Computed values

## tin tungsten oxide (Sn2W3O8) in R3m, rhombohedral, ISPIN = 1
r2SCAN+rVV10 results
mass density: 7.85 g/cc
cohesive energy of the solid: 6.14 eV/atom

## C5H4 in I-42m, tetragonal, (310) facet
r2SCAN+rVV10 results
specific surface energy: 0.2 J m⁻²

## 2H-BaMnO3 in P6_3/mmc, hexagonal, double counting: following, bands: pbesol, kelvin: 600
PBEsol+DMFT at 600 K results
proportion of the DMFT states at the poorer bandgap edge belonging to one kind of magnetic ion: 55 %

## BaTcSiO5 in Pnnm, orthorhombic
HSE06 results
calculated minimum direct band gap: 2.98 eV

## HfSnGeO6 in P321, trigonal, ISPIN = 1
r2SCAN+U+rVV10 results
ΔHf: -2.6 eV/atom

## zirconium tantalum oxide (ZrTa2O6) in P4_2/mnm, tetragonal
HSE06 results
ΔHf: -2.9 eV/atom

## calcium copper technetium oxide (CaCu3Tc4O12) in Im-3, cubic
r2SCAN+U results
mass density: 6.42 g/cc
E_hull (compound itself excluded from the hull): -16 meV atom⁻¹

## beryllium boride (Be2B) in I4/mcm, tetragonal
r²SCAN results
mass density: 2.23 g/cc
E_hull (compound itself excluded from the hull): 236 meV atom⁻¹
cohesive energy of the solid: 4.41 eV/atom
D(EF): 0.14 per eV per atom
measured: Be2B (cubic, Fm-3m): density = 1.89 g/cm³

## Li3Ta4S8 in P-3m1
r2SCAN+rVV10 results
ΔHf: -1.4 eV/atom

## Y6Co13Cu5 in Amm2
r²SCAN results
remark: the magnetic order is undecided
largest atomic magnetic moment: 1.69 Bohr magnetons
magnetisation μ0M: 0.52 T
magnitude of the spin polarisation of the Fermi-level density of states: 30 %
energy of the lowest non-ferromagnetic order relative to the ferromagnetic state: 3 meV per magnetic atom

## praseodymium cadmium antimonide (Pr2Cd3Sb4) in P2_1/m, monoclinic
r2SCAN+rVV10 results
average volume per atom: 31 Å³ per atom

## VAl3C3 in R3m, double counting: fixed, bands: r2scan, kelvin: 600
r2SCAN+DMFT at 600 K with a fixed double counting results
minimum of the magnetic-ion character at the VBM and at the CBM (DMFT, 0 if gapless or if the gap is set by a wide band): 0.00 %

## calcium titanium selenide (Ca2TiSe4) in Pbca, orthorhombic
r²SCAN results
magnetization M: 0.0 μ_B/atom

## WO2 in P63/mmc, no spin
r²SCAN results
ΔHf: -2.1 eV/atom
measured: WO2 (P21/c): formation enthalpy = -570 kJ/mol (298 K)

## FePt6Cu in Fm-3m
r²SCAN results
mass density: 18.41 g/cc
E_hull (compound itself excluded from the hull): 16 meV atom⁻¹
cohesive energy of the solid: 5.54 eV/atom
D(EF): 0.83 per eV per atom

## chromium tantalum sulfide (Cr3TaS8) in P-6m2, hexagonal, double counting: fixed, bands: pbesol, kelvin: 600
PBEsol+DMFT at 600 K with a fixed double counting, paramagnetic results
paramagnetic DMFT band gap: 0.0 eV
m*/m_band (DMFT): 1.19
γ_DMFT per f.u.: 8.7 mJ/(mol K²)
DMFT persistent local moment: 0.38 Bohr magnetons
maximum DMFT instantaneous local moment √⟨m_z²⟩: 2.06 Bohr magnetons

## cesium bismuth telluride (CsBiTe2) in R-3m, rhombohedral, (10-17) facet
r2SCAN+rVV10 results
specific surface energy: 0.3 J m⁻²

## calcium vanadium phosphide (Ca5VP4) in R-3m, rhombohedral
r²SCAN results
ΔHf: -1.0 eV/atom

## silver vanadium oxide (Ag3VO4) in Pnma, orthorhombic
DD-r2SCANH with spin-orbit coupling results
calculated energy band gap: 2.8 eV

## manganese aluminum silicide (Mn4Al3Si5) in P4mm, tetragonal, (101) facet
r²SCAN results
specific surface energy: 1.6 J m⁻²

## intermetallic FePd2 in Pnma, orthorhombic
r²SCAN results
modulus of rigidity (G): 55 GPa
Young's modulus E: 151 GPa

## sodium titanium oxide (Na4TiO4) in P-1, triclinic
r2SCANh results
ΔHf: -2.3 eV/atom

## Sr3Ca3Ti2Ge4O18 in P1, triclinic
r²SCAN results
ΔHf: -2.8 eV/atom

## Mn2Al2C3 in R-3m, double counting: fixed, bands: r2scan, kelvin: 600
r2SCAN+DMFT at 600 K with a fixed double counting, paramagnetic results
paramagnetic DMFT band gap: 0.0 eV
largest long-lived local moment along one axis in paramagnetic DMFT: 0.59 Bohr magnetons
maximum DMFT instantaneous local moment √⟨m_z²⟩: 1.97 Bohr magnetons

## tin molybdenum oxide (Sn2MoO4) in Pbam, orthorhombic
r2SCAN+rVV10 results
magnetization M: 0.0 μ_B/atom

## osmium rhenium oxide (Os3ReO8) in Immm, orthorhombic
r²SCAN results
largest atomic magnetic moment: 1.01 Bohr magnetons
magnetisation μ0M: 0.09 T
magnitude of the spin polarisation of the Fermi-level density of states: 25 %

## calcium titanium vanadium nitride (Ca2TiVN4) in R-3m, rhombohedral
r²SCAN results
remark: the magnetic order is undecided
largest atomic magnetic moment: 0.88 Bohr magnetons
magnetisation μ0M: 0.00 T
magnitude of the spin polarisation of the Fermi-level density of states: 0.00 %
energy of the lowest non-ferromagnetic order relative to the ferromagnetic state: -2 meV per magnetic atom

## intermetallic MgFe2Ir4Al in P4/mmm, tetragonal, (112) facet
r²SCAN results
vacuum work function: 4.8 eV

## Na8MgIn6TiS16 in P2/m, monoclinic
HSE06 results
mass density: 3.67 g/cc
E_hull (compound itself excluded from the hull): 18 meV atom⁻¹

## Cs4Sb2IBr2Cl9 in I-4m2, (111) surface
r²SCAN results
remark: may be polar
specific surface energy: 0.1 J m⁻²

## Fe4S3 in P63
r2SCAN+rVV10 results
calculated energy band gap: 0.5 eV

## zirconium manganese silicide (Zr2Mn3Si) in P6_3/mmc, hexagonal, ISPIN = 1
r²SCAN results
ΔHf: -0.2 eV/atom